Task: estimate the HSE06 result for the hydrogen-decorated oxygen vacancy close to the a-Al$_2$O$_3$/bixbyite-In$_2$O$_3$(001) interface (5.2 Å from interface 1 on the amorphous Al$_2$O$_3$ side) (remark: one site in one model; a nearby site is lower; a lower state of another sort isn't counted; a lower structure may be missing; the passivant doesn't stay bonded at the defect; includes a wider rearrangement of the stack; not checked against measurements).
Answer: binding energy (positive if bound) relative to interstitial H 4.9 Å into the amorphous Al2O3 (Fermi level at the VBM of bixbyite In2O3) 3.27 eV